ZnMgO₂ (P3m1) was studied in DFT (PBEsol) (remark: doubtful: it includes the strain energy of another functional's geometry), where its relative total energy (P-4m2 phase taken as zero) equals -13.70 meV atom⁻¹.
Within DFT (PBEsol), In₂CaP₂ (P6₃/mmc) (on the lattice of SrIn2P2) is found to have a m_h* (harmonic average over directions) of 0.080 m_e.